Calculated properties

monoclinic Fr2Np2O7 in C2/m was studied in r2SCAN+U, where its net magnetic moment μ equals 0.00 μB/atom.

Within r2SCAN+rVV10, monoclinic CdHK2Sb in P21/m is found to have an electron density-of-states effective mass of 0.60 mₑ, a conduction-band effective DOS at 300 K of 1.2e+19 per cm³, an energy separation between the two lowest conduction bands of 0.95 eV, a mh of 0.49 mₑ, a density-of-states mass md* for holes of 3.1 mₑ and a Nv at 300 K of 1.4e+20 per cm³.

orthorhombic AlAu8Sc2 in Immm was studied in r2SCAN, where its small-sphere absorption in water over the 400–700 nm range equals 18 μm²/μm³ and its small-sphere absorption in water over the 700–1350 nm range equals 4.9 μm²/μm³.

tetragonal PSb4Y5 in I4/mmm was studied in r2SCAN+rVV10, where its Y 4d contribution to N(EF) in states per eV per Y atom equals 0.13, its Sb 5s contribution to N(EF) in states per eV per Sb atom equals 0.001, its Sb 5p contribution to N(EF) in states per eV per Sb atom equals 0.084 and its P 3p contribution to N(EF) in states per eV per P atom equals 0.043.

hexagonal Fe3Hf2Pt in P63/mmc was studied in r2SCAN, where its ρλ along the worst axis equals 42.0 ×10⁻¹⁶ Ω m².

Within r2SCAN, Hf3Pt2CuZn3 in P-62m is found to have an average partial charge on hafnium by Bader partitioning of 1.77 e, an average partial charge on platinum by Bader partitioning of -2.04 e, an average partial charge on copper by Bader partitioning of -0.78 e and an average partial charge on zinc by Bader partitioning of -0.15 e.

Within r2SCAN + spin-orbit coupling, Ac3MnAlS7 in P63 is found to have a MAE per unit volume of -0.082 MJ/m³ and an anisotropy energy E_ani of -0.15 meV per magnetic atom.

monoclinic Ce2Cl5I in Pm was studied in HSE06, where its maximum absolute local magnetic moment on Ce (atomic-sphere integration) equals 0.99 μ_B.